{"formula": "SrCaCuGa", "sg": "Amm2", "xc": "r²SCAN", "EFG Vzz (Ga) [×10²¹ V/m²]": -2.65, "Ga-site field-gradient asymmetry parameter": 0.74, "Ga quadrupolar coupling constant CQ (absolute value) [MHz]": 11.0, "highest Ga NQR frequency [MHz]": 5.96}
{"formula": "ScRuGa2", "sg": "Fm-3m", "xc": "r²SCAN", "Sc 3d orbital occupancy per atom": 2.0, "centroid of the occupied Sc 3d PDOS (EF = 0) [eV]": -2.50, "Ru 4d orbital occupancy per atom": 7.5, "centroid of the occupied Ru 4d PDOS (EF = 0) [eV]": -1.98, "Ga 4s orbital occupancy per atom": 1.1, "centroid of the occupied Ga 4s PDOS (EF = 0) [eV]": -7.04}
{"formula": "ordered V₃In₀.₅Ga₀.₅", "sg": "Pm-3", "xc": "r²SCAN", "maximum spin moment within an atomic sphere [Bohr magnetons]": 1.38}
{"formula": "Sc₂HfCo₂", "sg": "C2/c", "xc": "r²SCAN", "Sc-3d N(EF) per eV per Sc atom": 0.62, "Hf-5d N(EF) per eV per Hf atom": 0.86, "Co-3d N(EF) per eV per Co atom": 0.52}